Calculated properties

Calculations on a sulfur dopant on a tellurium site in Pt₂AuTe₃ (space group No. 164) (1 in 18) with HSE06 (remark: doubtful: it includes the strain energy of another functional's geometry) yield a substitution energy of 0.1 eV.
Calculations on the dihafnium silicide (101̄0) surface (space group No. 189) (6.3 Å film) with PBEsol yield a density of states within about 0.2 eV of the Fermi level of 1.325 states/eV per atom.
Calculations on HfTiRh₂Si₂ (space group No. 31) with r2SCAN+SOC yield a density of states within about 0.4 eV of the Fermi level of 0.641 states/eV per atom and an energy of mixing from TiRhSi and HfRhSi in the Pnma structure of 6.497 meV/atom.
Calculations on the CaLa₅ (110) surface (space group No. 123) (7.7 Å film) with HSEsol (remark: doubtful: it includes the strain energy of another functional's geometry) yield a surface energy of 0.7 J/m2.
With PBEsol, we obtain for neutral antisite rhodium on the titanium sublattice in Ti₃Rh₂In₃ (space group No. 189) (24-atom cell) a density of states within about 0.4 eV of the Fermi level of 0.718 states/eV per atom.
With mBEEF, we obtain for Zr substituting for Cu in 2H-CuAlO2 (space group P63/mmc) (1 in 8) (remark: doubtful: it includes the strain energy of another functional's geometry) a substitution energy of 0.2 eV.
With r2SCAN, we obtain for the Hf₂NiGeSi (010) surface (space group No. 12) (3.9 Å film) a mean distance to the nearest neighbour of 2.494 Å, a distance between the film's outermost nuclei of 2.628 Å and a shortest distance between two atoms of 2.350 Å.
With TASK, we obtain for Hg₃ZnTe₄ (space group No. 38) a calculated widest gap near the Fermi level of 0.367 eV and a calculated gap between filled and empty levels of 0.367 eV.
With HSE06, we obtain for Ta₂Mo₄BC₃ (space group No. 38) a calculated band gap of 0.0 eV.
With AK13, we obtain for Rb₂ThSnS₄ (space group No. 10) a calculated widest gap near the Fermi level of 2.339 eV and a calculated gap between filled and empty levels of 2.339 eV.
Calculations on a vanadium dopant on a zirconium site in ZrNiCu₄ (space group No. 216) (25% V) with HSE06 yield a density of states within about 0.4 eV of the Fermi level of 0.354 states/eV per atom.
With LDA, we obtain for Hf₄Fe₂PdPtSb₄ (space group No. 82) an energy of mixing from Hf2FePtSb2 and Hf2FePdSb2 in the I-42d structure of 0.088 meV/atom.
Calculations on the ZrTa₂C₃ (010) surface (space group No. 15) (9.6 Å film) with r2SCAN yield a calculated band gap of 0.0 eV.
Calculations on As substituting for O in IrO2 (space group Pa-3) (1 in 16) with SevenNet-0 (machine-learned potential) yield a substitution energy of 3.9 eV.
With BEEF-vdW, we obtain for the (100) surface of KHSe3 (space group P-1) (6.3 Å film) an ionization energy of 4.8 eV.
With LDA, we obtain for a magnesium dopant on a silver site (next to 12 Ag) in PtAg₃ (space group No. 187) (16.7% Mg) a density of states within about 0.4 eV of the Fermi level of 0.374 states/eV per atom.
With HSE06, we obtain for neutral antisite molybdenum on the copper sublattice (next to 4 Cu, 4 Mo and 4 Pt) in Mo₃Pt₂Cu₃ (space group No. 115) (32-atom cell, from the pure elements) (remark: doubtful: it includes the strain energy of another functional's geometry) a defect formation energy of -0.2 eV.
With DD-RSH-CAM, we obtain for a neutral Al-on-Au antisite in HfAuAl (space group F-43m) (48-atom cell) a largest spin moment on one atom of 0.088 μB.
With vdW-DF2, we obtain for a cadmium dopant on a silver site (site 2 of 2) in Sc₃PdAg₃O₈ (space group No. 12) (1 in 6) a net spin moment of the cell of 0.941 μB and a largest spin moment on one atom of 0.250 μB.
Calculations on Zr₂TiPdNi₃P₄ (space group No. 6) with PBEsol yield a density of states within about 0.4 eV of the Fermi level of 0.398 states/eV per atom and an energy of mixing from Zr3PdNi3P4 and Ti3PdNi3P4 in the Pm structure of 11.03 meV/atom.
Calculations on a neutral missing zirconium atom (next to 3 Hf, 12 Zn and 1 Zr) in HfZr₃Zn₈ (space group No. 156) (36-atom cell) with r2SCAN yield a density of states within about 0.4 eV of the Fermi level of 0.813 states/eV per atom.
With LDA, we obtain for the LaBi₂Sb₂ (001) surface (space group No. 63) (7.1 Å film) a surface energy of 0.6 J/m2.
Calculations on As substituting for Te in AgInSnTe4 (space group I-4) (1 in 20) with r2SCAN yield a calculated widest gap near the Fermi level of 0.854 eV and a calculated gap between filled and empty levels of 0.000 eV.
Calculations on RhCu₂ (space group No. 164) with PBEsol+DMFT yield a largest lasting moment of a d shell in the paramagnet of 0.177 μB and a largest instantaneous moment of a d shell of 1.247 μB.
Calculations on the FeCo₄ (110) surface (space group No. 87) (13.2 Å film) with r2SCAN yield a surface energy of 2.8 J/m2.
Calculations on a copper dopant on a lithium site in LiPd₂ (space group No. 227) (1 in 8) with r2SCAN yield a density of states within about 0.4 eV of the Fermi level of 0.447 states/eV per atom.
With HSE06, we obtain for a thin film exposing the (001) face of Ir₂Rh (about 11 Å thick, with Ag for the outermost Rh) a calculated band gap of 0.0 eV.
Calculations on NiAlCu₃ (space group No. 8) with PBEsol yield a volume of 12 Å³/atom.
Calculations on iron(II) tantalate (space group No. 12) with PBEsol+DMFT yield a calculated band gap of 2.0 eV.
With HISS, we obtain for a neutral missing manganese atom in MgMnHfSe₄ (space group No. 74) (28-atom cell) a net spin moment of the cell of 5 μB and a largest spin moment on one atom of 4.572 μB.
Calculations on a nitrogen dopant on an oxygen site in Sr₃ScCrO₆ (space group No. 167) (1 in 24) with r2SCAN (remark: not the ground state) yield a substitution energy of 4.6 eV.
Calculations on a manganese dopant on a magnesium site (4-fold site) in majindeite (Mg₂Mo₃O₈) (1 in 4) with HSE06 (remark: doubtful: this method may have relaxed the cell to another structure than the given one) yield a largest spin moment on one atom of 4.169 μB.